FeNi₅ (P6̄m2, #187)
functional: PET-OMat-S (machine-learned potential)
bulk modulus K: 174 GPa

W2NbIr (Ama2)
functional: PET-OMAD-S (machine-learned potential)
bulk modulus K: 279 GPa

Li₆H₅F (C2/m, #12)
functional: GGA-PBEsol
bulk modulus K: 42 GPa

MgPtPdGe (Pmmm, #47)
functional: MACE-MPA-0 (machine-learned potential)
bulk modulus K: 115 GPa